Computed values

TaNb(010) surface (Cmmm, #65), 9.3 Å thin film / AM05 (remark: doubtful: it includes the strain energy of another functional's geometry) / surface energy 2.56 J m-2
cesium fluorosilicate (Cs2SiF6) (Fm-3m, #225), neutral interstitial copper, 36-atom simulation cell / DFT-r2SCAN / M_tot per cell 1 μB / largest single-site spin moment (m_max) 0.333 μB